crystal & case & method & V–O nearest-neighbour bond length for charge +2 [angstrom] & distance of the V atom from the lattice site, charge +2 [angstrom] & V–O nearest-neighbour bond length for charge +1 [angstrom] & distance of the V atom from the lattice site, charge +1 [angstrom] & V–O nearest-neighbour bond length for charge 0 [angstrom] & distance of the V atom from the lattice site, charge 0 [angstrom] \\
\hline
C-type Dy$_2$O$_3$ & vanadium incorporated on the Dy sublattice, Wyckoff position 24d, coordinated by 6 O at an average distance of 2.28 Å & DD-RSH-CAM & 1.73 & 0.22 & 1.85 & 0.06 & 2.04 & 0.01 \\